Calculated properties

r2SCAN+D3(BJ) predicts that V(Zr) (q = 0) in Pd₃ZrSc₂ in P4/mmm, tetragonal (relative to the pure elements, supercell of 24 atoms) (remark: doubtful: it includes the strain energy of another functional's geometry) has a defect formation energy of 2.08 eV.